## Ni₂Si (nickel silicide) [Pnma, #62], Br trapped at a vacancy of Si, bromine with 10 Ni in its first coordination shell
r²SCAN+rVV10 on rescaled r²SCAN geometries results
remark: not checked against measurements; the whole cell distorts with the interstitial, so it may depend much on the cell's size; the small cell strains the interstitial, raising its energy
binding energy of interstitial Br to the vacancy (positive if they attract, without zero-point energy): 5.31 eV
binding energy of interstitial Br to the vacancy (positive if they attract, with zero-point energy from r2SCAN): 5.31 eV

## H-passivated Si(110) (one H per top-layer Si), one impact of a neutral 25 eV Ar atom, impinging normally, impact parameters 1.30 Å (H, 1.2 Å above the top) and 1.31 Å (Si, at the top), slab 0 K, depth below the host's uppermost atom, negative if above
r²SCAN molecular dynamics results
remark: one trajectory, not a mean
kinetic energy of the slab (at 365.3 fs): 7.63 eV
kinetic energy of the slab (at 406.2 fs): 6.83 eV

## 3C-SiC [F-43m], Sc on Si's site, in its lowest form at each charge
HSE06 results
remark: the spin is unsure; not checked against measurements
lowest principal value of the elastic dipole (positive if it expands the crystal) (charge +1, Fermi level at the valence band top): 12.9 eV
middle principal value of the elastic dipole (positive if it expands the crystal) (charge +1, Fermi level at the valence band top): 13.2 eV
highest principal value of the elastic dipole (positive if it expands the crystal) (charge +1, Fermi level at the valence band top): 14.0 eV

## Y-substituted InSb (F-43m, 3.12% Y occupancy on the In site, 4.5×10²⁰ cm⁻³), periodically arranged neutral impurities, cell dimensions from r2SCAN+rVV10 for the undoped crystal, no spin-orbit interaction
TASK on r²SCAN geometries results
remark: not checked against measurements
dopant scattering potential for electrons (rms matrix element times cell volume, between states 0.83 Å⁻¹ apart and 0.74 eV from the band edge): 120 eV Å³